Q: What does r2SCAN+rVV10 give for the etch step *Hf + *OH + HBr(g) → *Hf-Br + H2O(g) (HBr turning OH into H2O; once the site has reacted with 1 HBr) on clean a-HfO2 (lateral cell area of 1.19 nm²) (remark: one patch of a glass that a learned potential made)?
A: The Hf-Br separation at the saddle point (bond formed in the reaction) is 3.12 angstrom, the O-H separation at the saddle point (bond formed in the reaction) is 1.25 angstrom, the bromine-hydrogen distance in the transition-state geometry, for the bond that breaks is 1.65 angstrom, the O–Hf separation at the saddle point (shortest of 3 bonds broken in the reaction) is 2.26 angstrom, the O–Hf separation at the saddle point (longest of 3 bonds broken in the reaction) is 2.67 angstrom and the lower bound on ν‡, the imaginary frequency at the saddle point is 235 cm^-1.